Calculated properties

Task: estimate the r²SCAN result for Ba3Rh8O16 (P-4m2).
Answer: crystallographic density D<sub>x</sub> 6.58 g/cm³, energy above the convex hull of competing phases 145 meV atom⁻¹, cohesive energy E<sub>c</sub> 4.82 eV/atom and DOS at E<sub>F</sub> 0.38 per eV per atom

Task: estimate the r²SCAN result for LaNbSn2 (Pmmm).
Answer: crystallographic density D<sub>x</sub> 7.20 g/cm³, energy above the convex hull of competing phases 78 meV atom⁻¹, cohesive energy E<sub>c</sub> 4.75 eV/atom and DOS at E<sub>F</sub> 0.75 per eV per atom

Q: What does r2SCAN+U give for Mg<sub>4</sub>NiMn<sub>3</sub>O<sub>8</sub> (R-3m)?
A: The crystallographic density D<sub>x</sub> is 4.69 g/cm³ and the energy above the convex hull of competing phases is 31 meV atom⁻¹.

Task: estimate the r²SCAN result for CuNbO<sub>3</sub> (P2) (treated as non-magnetic).
Answer: crystallographic density D<sub>x</sub> 5.00 g/cm³ and cohesive energy E<sub>c</sub> 5.92 eV/atom

Q: What does r2SCAN+rVV10 give for La<sub>2</sub>CoTiS<sub>5</sub> (Pnma)?
A: The crystallographic density D<sub>x</sub> is 5.00 g/cm³, the energy above the convex hull of competing phases is 80 meV atom⁻¹ and the cohesive energy E<sub>c</sub> is 5.61 eV/atom.

Q: What does r²SCAN give for Zn<sub>3</sub>(PO<sub>4</sub>)<sub>2</sub> (Aea2)?
A: The crystallographic density D<sub>x</sub> is 4.16 g/cm³, the energy above the convex hull of competing phases is 31 meV atom⁻¹ and the cohesive energy E<sub>c</sub> is 4.71 eV/atom.
When Zn3(PO4)2 (monoclinic) is measured, the density is 4 g/cm³ (288 K).

Q: What does r²SCAN give for CuZn2(PO4)2 (I4cm)?
A: The crystallographic density D<sub>x</sub> is 3.56 g/cm³, the energy above the convex hull of competing phases is 40 meV atom⁻¹ and the cohesive energy E<sub>c</sub> is 4.75 eV/atom.

Task: estimate the r2SCAN+rVV10 result for Ag3RuCl6 (P63/m).
Answer: crystallographic density D<sub>x</sub> 4.98 g/cm³, energy above the convex hull of competing phases 17 meV atom⁻¹ and cohesive energy E<sub>c</sub> 3.12 eV/atom

Q: What does r2SCAN+rVV10 give for Bi<sub>2</sub>SnTe<sub>5</sub> (P-3m1)?
A: The crystallographic density D<sub>x</sub> is 7.17 g/cm³, the energy above the convex hull of competing phases is 16 meV atom⁻¹ and the cohesive energy E<sub>c</sub> is 2.86 eV/atom.

Q: What does r2SCAN+rVV10 give for Au<sub>2</sub>CSe (P-1)?
A: The crystallographic density D<sub>x</sub> is 11.11 g/cm³, the energy above the convex hull of competing phases is 55 meV atom⁻¹, the cohesive energy E<sub>c</sub> is 4.50 eV/atom and the DOS at E<sub>F</sub> is 0.17 per eV per atom.

Q: What does r²SCAN give for C15b Laves phase MgCu<sub>4</sub>Sn?
A: The crystallographic density D<sub>x</sub> is 7.73 g/cm³, the energy above the convex hull of competing phases is -23 meV atom⁻¹, the cohesive energy E<sub>c</sub> is 3.54 eV/atom and the DOS at E<sub>F</sub> is 0.14 per eV per atom.

Task: estimate the r²SCAN result for AlGe<sub>3</sub>N<sub>5</sub> (C2/m).
Answer: crystallographic density D<sub>x</sub> 4.55 g/cm³, energy above the convex hull of competing phases 64 meV atom⁻¹ and cohesive energy E<sub>c</sub> 4.78 eV/atom

Q: What does r2SCAN+rVV10 give for NiSc<sub>2</sub>Se<sub>5</sub> (C2/m)?
A: The crystallographic density D<sub>x</sub> is 4.80 g/cm³, the energy above the convex hull of competing phases is 171 meV atom⁻¹, the cohesive energy E<sub>c</sub> is 4.55 eV/atom and the DOS at E<sub>F</sub> is 0.06 per eV per atom.

Q: What does r²SCAN give for Li<sub>2</sub>NbV<sub>4</sub>Mo<sub>7</sub>N<sub>16</sub> (Amm2)?
A: The crystallographic density D<sub>x</sub> is 6.88 g/cm³, the energy above the convex hull of competing phases is 42 meV atom⁻¹, the cohesive energy E<sub>c</sub> is 5.69 eV/atom and the DOS at E<sub>F</sub> is 0.22 per eV per atom.

Task: estimate the r2SCAN+rVV10 result for MgGe<sub>2</sub>Bi<sub>2</sub> (P1).
Answer: crystallographic density D<sub>x</sub> 7.00 g/cm³, energy above the convex hull of competing phases 64 meV atom⁻¹, cohesive energy E<sub>c</sub> 3.05 eV/atom and DOS at E<sub>F</sub> 0.11 per eV per atom

Q: What does r2SCAN+rVV10 give for Ti<sub>3</sub>Cu<sub>3</sub>Sb<sub>4</sub> (Cmcm)?
A: The crystallographic density D<sub>x</sub> is 7.37 g/cm³, the energy above the convex hull of competing phases is 132 meV atom⁻¹, the cohesive energy E<sub>c</sub> is 4.07 eV/atom and the DOS at E<sub>F</sub> is 0.58 per eV per atom.

Q: What does r2SCAN+U give for ZrTiO3 (C2)?
A: The crystallographic density D<sub>x</sub> is 5.12 g/cm³.

Q: What does GGA-PBEsol give for LaAl<sub>4</sub>Si<sub>3</sub> (Cmcm)?
A: The crystallographic density D<sub>x</sub> is 3.62 g/cm³ and the DOS at E<sub>F</sub> is 0.41 per eV per atom.

Q: What does r2SCAN+U give for CuV2O5 (Pmmn)?
A: The crystallographic density D<sub>x</sub> is 3.73 g/cm³ and the energy above the convex hull of competing phases is 35 meV atom⁻¹.

Q: What does r²SCAN give for Ti2Zn3Sn (Cmcm)?
A: The crystallographic density D<sub>x</sub> is 7.04 g/cm³, the energy above the convex hull of competing phases is 28 meV atom⁻¹, the cohesive energy E<sub>c</sub> is 3.11 eV/atom and the DOS at E<sub>F</sub> is 0.46 per eV per atom.

Q: What does r²SCAN give for Ta<sub>2</sub>ON<sub>2</sub> (Pca2<sub>1</sub>)?
A: The crystallographic density D<sub>x</sub> is 11.79 g/cm³, the energy above the convex hull of competing phases is 45 meV atom⁻¹ and the cohesive energy E<sub>c</sub> is 7.47 eV/atom.

Q: What does r²SCAN give for Sr<sub>2</sub>FeAuS<sub>4</sub> (Pmm2)?
A: The crystallographic density D<sub>x</sub> is 4.59 g/cm³, the energy above the convex hull of competing phases is 77 meV atom⁻¹ and the cohesive energy E<sub>c</sub> is 4.29 eV/atom.

Task: estimate the r²SCAN result for Y<sub>4</sub>Ge (P-1).
Answer: crystallographic density D<sub>x</sub> 4.90 g/cm³, energy above the convex hull of competing phases 52 meV atom⁻¹, cohesive energy E<sub>c</sub> 4.51 eV/atom and DOS at E<sub>F</sub> 0.70 per eV per atom

Task: estimate the r2SCAN+rVV10 result for MnTiTe<sub>2</sub> (Pnnm).
Answer: crystallographic density D<sub>x</sub> 6.26 g/cm³, energy above the convex hull of competing phases 33 meV atom⁻¹, cohesive energy E<sub>c</sub> 4.01 eV/atom and DOS at E<sub>F</sub> 0.21 per eV per atom

Q: What does r2SCAN+rVV10 give for Ti<sub>5</sub>As<sub>2</sub> (Pmc2<sub>1</sub>)?
A: The crystallographic density D<sub>x</sub> is 5.75 g/cm³, the energy above the convex hull of competing phases is 3 meV atom⁻¹, the cohesive energy E<sub>c</sub> is 5.23 eV/atom and the DOS at E<sub>F</sub> is 0.72 per eV per atom.

Task: estimate the r²SCAN result for La<sub>3</sub>O<sub>4</sub> (P-31m).
Answer: crystallographic density D<sub>x</sub> 6.29 g/cm³, energy above the convex hull of competing phases 32 meV atom⁻¹ and cohesive energy E<sub>c</sub> 6.78 eV/atom

Task: estimate the r²SCAN result for Ga<sub>3</sub>ZrO<sub>6</sub> (C2/m).
Answer: crystallographic density D<sub>x</sub> 4.90 g/cm³, energy above the convex hull of competing phases 58 meV atom⁻¹ and cohesive energy E<sub>c</sub> 5.59 eV/atom

Q: What does r2SCAN+rVV10 give for GaNbMoO<sub>7</sub> (Cc)?
A: The crystallographic density D<sub>x</sub> is 5.44 g/cm³, the energy above the convex hull of competing phases is 27 meV atom⁻¹ and the cohesive energy E<sub>c</sub> is 5.96 eV/atom.

Task: estimate the r2SCAN+rVV10 result for ZrWSe4 (P1).
Answer: crystallographic density D<sub>x</sub> 7.05 g/cm³, energy above the convex hull of competing phases 109 meV atom⁻¹ and cohesive energy E<sub>c</sub> 5.18 eV/atom

Q: What does r²SCAN give for FeRe2N3 (P4/mmm) (no spin)?
A: The crystallographic density D<sub>x</sub> is 12.59 g/cm³, the cohesive energy E<sub>c</sub> is 5.57 eV/atom and the DOS at E<sub>F</sub> is 0.987 per eV per atom.

Q: What does r²SCAN give for Y<sub>2</sub>PtO<sub>5</sub> (P4<sub>2</sub>/m)?
A: The crystallographic density D<sub>x</sub> is 6.95 g/cm³, the energy above the convex hull of competing phases is 109 meV atom⁻¹ and the cohesive energy E<sub>c</sub> is 6.16 eV/atom.

Q: What does r2SCAN+U give for Ni6MoO9 (R-3)?
A: The crystallographic density D<sub>x</sub> is 6.14 g/cm³ and the energy above the convex hull of competing phases is 112 meV atom⁻¹.